Calculated properties

Q: What does r2SCAN give for Ga8In (I4/mmm)?
A: The gallium 4p occupation number per atom is 1.8 and the band center ε_4p − EF of occupied Ga states is -4.30 eV.

Q: What does r2SCAN+rVV10 give for PaTl2NaTe4 (P2/m)?
A: The tellurium 5s occupation number per atom is 1.7, the Te 5s-band center vs. VBM (occupied states) is -10.54 eV, the tellurium 5p occupation number per atom is 4.4 and the Te 5p-band center vs. VBM (occupied states) is -2.01 eV.